[ωB97X-D3(BJ)] gaseous HfCl3Br, name: bromotrichlorohafnium: zero-point energy = 0.121 eV, lowest harmonic wavenumber ν̃_min = 83 cm-1, highest harmonic vibrational frequency = 405 cm-1
[rev-vdW-DF2//r2SCAN+rVV10] amorphous HfO2 with 6.7 OH per nm², reaction [C5HF6O2]* + HfCp(NMe2)3 → NMe2* + [C5HF6O2]Hf(C5H5)(NMe2)2* (HfCp(NMe2)3 = (cyclopentadienyl)tris(dimethylamido)hafnium) at a full inhibitor layer of hexafluoroacetylacetone (enol) (bound by Hhfac + OH* → C5HO2F6* + H2O; 2.5 per nm²), 1.19 nm² cell (remark: not checked against measurements; from a constrained structure, not a true saddle; one patch of a glass that a learned potential made): ETS relative to the separated reactants = 3.77 eV, activation barrier relative to the adsorbed state = 4.38 eV